With r²SCAN, we obtain for the ruthenium zinc silicide Ru$_{5}$ZnSi$_{4}$ (R$\bar{3}$m, rhombohedral) an area-weighted mean surface energy from the Wulff construction of 2.05 J m⁻², a relative area of the most exposed facet family in the Wulff construction of 44 %, a flatness of the equilibrium crystal shape of 1, an elongation of the Wulff polyhedron of 1, an equilibrium morphology sphericity of 0.93 and an E$_{form}$ (5 nm NP) of -0.386 eV/atom.
Calculations on the tin vanadium oxide SnV$_{2}$O$_{6}$ (P4$_{2}$/mnm, tetragonal) with r2SCAN+rVV10 yield an area-weighted mean surface energy from the Wulff construction of 1.14 J m⁻², a relative area of the most exposed facet family in the Wulff construction of 56 %, a flatness of the equilibrium crystal shape of 1, an elongation of the Wulff polyhedron of 1.657 and an E$_{form}$ (5 nm NP) of -2.311 eV/atom.
With r2SCAN+rVV10, we obtain for HfTaB3 (Cmcm) an area-weighted mean surface energy from the Wulff construction of 2.88 J m⁻², a relative area of the most exposed facet family in the Wulff construction of 41 %, a flatness of the equilibrium crystal shape of 1.07, an elongation of the Wulff polyhedron of 1.03, an equilibrium morphology sphericity of 0.92 and an E$_{form}$ (5 nm NP) of -0.590 eV/atom.
With r²SCAN, we obtain for Y3Ni4As4 (Immm) an area-weighted mean surface energy from the Wulff construction of 0.933 J m⁻², a relative area of the most exposed facet family in the Wulff construction of 53 %, a flatness of the equilibrium crystal shape of 1.13, an elongation of the Wulff polyhedron of 1.25, an equilibrium morphology sphericity of 0.88 and an E$_{form}$ (5 nm NP) of -0.851 eV/atom.
Calculations on the hafnium zinc nitride Hf$_{2}$ZnN (P6$_{3}$/mmc, hexagonal) with r²SCAN (remark: with most of the surface rearranged) yield an area-weighted mean surface energy from the Wulff construction of 1.826 J m⁻², a relative area of the most exposed facet family in the Wulff construction of 30 %, a flatness of the equilibrium crystal shape of 1, an elongation of the Wulff polyhedron of 1.18, an equilibrium morphology sphericity of 0.94 and an E$_{form}$ (5 nm NP) of -0.814 eV/atom.
Calculations on Mg2Si (Fm-3m) with r²SCAN yield an area-weighted mean surface energy from the Wulff construction of 0.669 J m⁻², a relative area of the most exposed facet family in the Wulff construction of 100 %, a flatness of the equilibrium crystal shape of 1, an elongation of the Wulff polyhedron of 1, an equilibrium morphology sphericity of 0.85 and an E$_{form}$ (5 nm NP) of -0.078 eV/atom.
With r2SCAN+rVV10, we obtain for the rubidium lead telluride Rb$_{2}$Pb$_{2}$Te$_{3}$ (Pnma, orthorhombic) an area-weighted mean surface energy from the Wulff construction of 0.28 J m⁻², a flatness of the equilibrium crystal shape of 1.101, an elongation of the Wulff polyhedron of 1.09, an equilibrium morphology sphericity of 0.92 and an E$_{form}$ (5 nm NP) of -0.694 eV/atom.
Calculations on In4Se3S2 (C2/m) with r2SCAN+rVV10 (remark: with most of the surface rearranged) yield an area-weighted mean surface energy from the Wulff construction of 0.337 J m⁻², a relative area of the most exposed facet family in the Wulff construction of 30 %, a flatness of the equilibrium crystal shape of 1.3, an elongation of the Wulff polyhedron of 1.01, an equilibrium morphology sphericity of 0.90 and an E$_{form}$ (5 nm NP) of -0.554 eV/atom.
With r²SCAN, we obtain for Zr$_{4}$C$_{3}$O (Cmmm, orthorhombic) an area-weighted mean surface energy from the Wulff construction of 1.64 J m⁻², a flatness of the equilibrium crystal shape of 1, an elongation of the Wulff polyhedron of 1.02, an equilibrium morphology sphericity of 0.81 and an E$_{form}$ (5 nm NP) of -1.333 eV/atom.
Calculations on HfGe2O6 (P42/mnm) with r2SCAN+rVV10 yield an area-weighted mean surface energy from the Wulff construction of 0.98 J m⁻², a relative area of the most exposed facet family in the Wulff construction of 89 %, a flatness of the equilibrium crystal shape of 1, an elongation of the Wulff polyhedron of 1.2, an equilibrium morphology sphericity of 0.878 and an E$_{form}$ (5 nm NP) of -2.374 eV/atom.
With r2SCAN+rVV10, we obtain for Sc$_{3}$SbTe$_{2}$ (R$\bar{3}$m, rhombohedral) an area-weighted mean surface energy from the Wulff construction of 0.88 J m⁻², a relative area of the most exposed facet family in the Wulff construction of 46 %, a flatness of the equilibrium crystal shape of 1, an elongation of the Wulff polyhedron of 1.13, an equilibrium morphology sphericity of 0.92 and an E$_{form}$ (5 nm NP) of -1.131 eV/atom.
Calculations on the niobium telluride Nb$_{2}$Te$_{3}$ (P2$_{1}$/m, monoclinic) with r2SCAN+rVV10 yield an area-weighted mean surface energy from the Wulff construction of 0.47 J m⁻², a relative area of the most exposed facet family in the Wulff construction of 54 %, a flatness of the equilibrium crystal shape of 2.37, an elongation of the Wulff polyhedron of 1.05, an equilibrium morphology sphericity of 0.76 and an E$_{form}$ (5 nm NP) of -0.427 eV/atom.